When cesium trichlorovanadate(II) (space group #194) (evaluated at temperature T = 300 K) is calculated with r2SCAN+U+rVV10, the median velocity of phonons carrying heat along the best-conducting direction is 2.0 km/s and the κ-weighted median phonon lifetime for transport along the most conductive direction is 2.2 ps.

We ran r²SCAN on NbAu2 (space group #191) (evaluated at temperature T = 600 K) (remark: These force constants put the top of the spectrum at 198 cm⁻¹, where frozen waves give 189, so the fit is doubtful) and found that its median velocity of phonons carrying heat along the best-conducting direction is 2.5 km/s and its κ-weighted median phonon lifetime for transport along the most conductive direction is 2.9 ps.

We ran r²SCAN on ErBi2O4Cl (space group #123) (evaluated at temperature T = 300 K) and found that its median velocity of phonons carrying heat along the best-conducting direction is 2.0 km/s and its κ-weighted median phonon lifetime for transport along the most conductive direction is 11 ps.

We ran r2SCAN+rVV10 on RbPrTe4 (space group #125) (evaluated at temperature T = 300 K) and found that its median group velocity of heat-carrying phonons along the direction of lowest thermal conductivity is 0.90 km/s and its median heat-carrier lifetime in the least thermally conductive direction is 14 ps.

When Mn2RhSe4 (space group Cm) (at 300 K) is calculated with r²SCAN, the median group velocity of heat-carrying phonons along the direction of lowest thermal conductivity is 1.4 km/s and the median heat-carrier lifetime in the least thermally conductive direction is 7.8 ps.

When gamma-GaSe (space group R3m) (at 600 K) is calculated with r2SCAN+rVV10, the median velocity of phonons carrying heat along the best-conducting direction is 1.9 km/s and the κ-weighted median phonon lifetime for transport along the most conductive direction is 20 ps.

When BaBiO2I (space group #63) (evaluated at temperature T = 300 K) is calculated with r²SCAN, the median velocity of phonons carrying heat along the best-conducting direction is 1.6 km/s and the κ-weighted median phonon lifetime for transport along the most conductive direction is 11 ps.

We ran r²SCAN on NaVO2F2 (space group #4) (evaluated at temperature T = 300 K) and found that its median velocity of phonons carrying heat along the best-conducting direction is 2.5 km/s and its κ-weighted median phonon lifetime for transport along the most conductive direction is 0.62 ps.

We ran r2SCAN+rVV10 on SnTe2Se6 (space group C2/m) (at 300 K) and found that its median group velocity of heat-carrying phonons along the direction of lowest thermal conductivity is 1.2 km/s and its median heat-carrier lifetime in the least thermally conductive direction is 37 ps.

When Cs3AuSi4 (space group Pmmn) (at 300 K) is calculated with r²SCAN, the median velocity of phonons carrying heat along the best-conducting direction is 1.4 km/s and the κ-weighted median phonon lifetime for transport along the most conductive direction is 4.9 ps.

When Bi4VTe7 (space group #164) (evaluated at temperature T = 300 K) is calculated with r2SCAN+rVV10, the median group velocity of heat-carrying phonons along the direction of lowest thermal conductivity is 0.85 km/s and the median heat-carrier lifetime in the least thermally conductive direction is 79 ps.

When ordered Mg0.8Cd0.2S (space group #119) (evaluated at temperature T = 300 K) is calculated with r²SCAN, the median velocity of phonons carrying heat along the best-conducting direction is 2.0 km/s and the κ-weighted median phonon lifetime for transport along the most conductive direction is 13 ps.

We ran r2SCAN+rVV10 on monoclinic As2Se3 (space group P21/c) (at 300 K) and found that its median group velocity of heat-carrying phonons along the direction of lowest thermal conductivity is 1.0 km/s and its median heat-carrier lifetime in the least thermally conductive direction is 17 ps.

When PrP5 (space group P21/m) (at 300 K) is calculated with r²SCAN, the median velocity of phonons carrying heat along the best-conducting direction is 2.1 km/s and the κ-weighted median phonon lifetime for transport along the most conductive direction is 16 ps.

We ran r²SCAN on BaMg3GeN4 (space group #8) (evaluated at temperature T = 300 K) and found that its median group velocity of heat-carrying phonons along the direction of lowest thermal conductivity is 2.3 km/s and its median heat-carrier lifetime in the least thermally conductive direction is 19 ps.

We ran r2SCAN+rVV10 on AuSbTe (space group C2/c) (at 600 K) and found that its median group velocity of heat-carrying phonons along the direction of lowest thermal conductivity is 0.84 km/s and its median heat-carrier lifetime in the least thermally conductive direction is 10 ps.